Q: What does MACE-MPA-0 (machine-learned potential) give for BeVN2 [P63/mmc] (remark: without LO-TO splitting)?
A: The ω<sub>max</sub>(Γ) is 652 cm-1.

In experiments on Pt (Fm-3m), the shear modulus is 61 GPa (fcc), the Young's modulus is 173 GPa (293 K, 99.9% Pt), the C12 is 251 GPa (fcc) and the C44 is 76.5 GPa (fcc).
Task: estimate the DFT (PBEsol) result for face-centered cubic Pt.
Answer: N(E) within ~0.2 eV of E<sub>F</sub> 1.804 states/eV per atom, avg. Fermi velocity v<sub>F</sub> 4.308 10⁵ m/s, Hill shear modulus 63.88 GPa, Hill Young's modulus E<sub>H</sub> 178.3 GPa, elastic stiffness constant C<sub>12</sub> 251.8 GPa and elastic stiffness constant C<sub>44</sub> 76.36 GPa

Task: estimate the DFT (PBEsol) result for ScAlO3 [C2/c] (remark: without LO-TO splitting).
Answer: ω<sub>max</sub>(Γ) 754 cm-1

Task: estimate the DFT (PBE) result for CaCu5-type Cu<sub>5</sub>Sr (remark: doubtful).
Answer: total DOS at the Fermi energy 0.500 states/eV per atom